{"compound": "a-InGaZnO4 obtained at a quenching rate of 3 K ps⁻¹", "system": "O atom (bonded to 1 In and 3 Zn at 1.97 to 2.17 Å), defect-free, quenched sample 7", "method": "r²SCAN with semicore states", "remark": "such values missed their lab check; a learned potential made the glass", "C_Q(¹⁷O) [MHz]": -2.44}